| Formula | Symmetry | System | measured | Method | Remark | Result |
|---|---|---|---|---|---|---|
| Ti3Ir2NiGa2Si | Amm2 | - | - | DFT (LDA) | - | volume 13.8 Å³ per atom |
| (1 0 1)-oriented La2NiAl4Ge2 surface | I4/mmm | d_slab = 16.6 Å | - | DFT-r2SCAN | - | surface energy 1.13 J/m² |
| (1 0 1)-oriented Ti3FeRh2 surface | P4/mmm | d_slab = 11.2 Å | - | HISS | doubtful: it includes the strain energy of another functional's geometry | surface energy 2.81 J/m² |
| Ni2Ge | P6_3/mmc | Sn_Ge, 1 in every 12 substituted | - | MACE-MPA-0 (machine-learned potential) | - | substitution energy 0.57 eV |
| CaZnPH | R-3m | - | - | DFT-PBEsol | - | mean electron mass 0.42 electron masses |
| SrNiH6 | R-3m | - | - | DFT-r2SCAN | - | lattice constant a 4.694 Å; lattice constant c 11.78 Å |
| HfZrInAl | P4mm | neutral Zr-on-Hf antisite, 32-atom cell, from the pure elements | - | DFT-HSE06 | doubtful: it includes the strain energy of another functional's geometry | defect formation energy -0.32 eV |
| (1 0 1)-oriented Zr4AlAs surface | P4/mcc | d_slab = 6.3 Å | - | DFT-HSE06 | doubtful: it includes the strain energy of another functional's geometry | surface energy 1.87 J/m² |
| Fe2Ni3Cu | P4/mmm | (110) surface, 5.3 Å film | - | N12 | - | density of states within about 0.2 eV of the Fermi level 1.044 states/eV per atom; largest spin moment on one atom 2.808 μB |
| orthorhombic FeSi2 | - | W_Fe (site 1 of 2), with 12.5% tungsten | undoped FeSi2 (β, Cmce): band gap 0.85 eV (direct, approximate) | DFT-HSE06 | - | theoretical widest gap near the Fermi level 0.713 eV; theoretical gap between filled and empty levels 0.713 eV |
| Ti2Rh3 | I4/mmm | (001) surface, 22.4 Å film | - | DFT-PBEsol | - | density of states within about 0.2 eV of the Fermi level 0.690 states/eV per atom |
| Cs4RhO4 | I4/m | (100) surface, 8.6 Å film | - | WC | not the ground state | net moment 0.33 μB per atom |
| Sr2Ag2PBi | P3m1 | Ag_Bi[0], 24-atom supercell | - | OFR2 | - | density of states within about 0.4 eV of the Fermi level 0.250 states/eV per atom |
| (1 1 0)-oriented Ti2Ag5 surface | I4/mmm | d_slab = 4.1 Å | - | r2SCAN+rVV10 | - | density of states within about 0.2 eV of the Fermi level 0.818 states/eV per atom |
| Cs2AuAs | Cmcm | - | - | DFT-HSE06 | - | energy of formation -0.54 eV per atom |
| (1 0 0)-oriented KLi2SbSe4 surface | I-42m | d_slab = 7.0 Å | - | mBEEF | - | ionization potential 6.23 eV |